Computed values

At the r2SCAN+rVV10 level, Cs3(PF6)2Br (space group R-3c) shows a formation energy of -2.95 eV per atom.

At the r2SCAN meta-GGA level, Ti$_{2}$TlC MAX phase shows a formation energy of -0.68 eV per atom.

According to r2SCAN+rVV10, KF2 (space group C2/m) has a formation energy of -2.03 eV per atom.

According to r2SCAN meta-GGA, LuNiIrB2 (space group I-4m2) has a formation energy of -0.68 eV per atom.

At the r2SCAN+rVV10 level, SrCaIBr$_{3}$ (space group Pc) shows a formation energy of -2.23 eV per atom.

At the r2SCAN+D3 level, XeCl$_{2}$ (space group P2/c) shows a formation energy of -0.16 eV per atom.

At the r2SCAN meta-GGA level, Na2S2 (space group Immm) shows a formation energy of -0.96 eV per atom. In the lab, Na2S2 (P-62m) shows a formation enthalpy of -412.1 kJ/mol.

According to r2SCAN meta-GGA, Ra$_{2}$YNbO$_{6}$ (space group Fm$\bar{3}$m) has a formation energy of -3.33 eV per atom.

According to HSE06 hybrid DFT, Rb$_{2}$(Cl$_{3}$)(ClO$_{4}$) (space group I$\bar{4}$2m) has a formation energy of -0.76 eV per atom.

According to r2SCAN meta-GGA, KSr3UO6 (space group R-3c) has a formation energy of -3.06 eV per atom.

At the r2SCAN meta-GGA level, W$_{3}$SiP$_{2}$ (space group Amm2) shows a formation energy of -0.31 eV per atom.

According to r2SCAN+rVV10, Rb$_{4}$O(CN$_{2}$) (space group C2/m) has a formation energy of -0.75 eV per atom.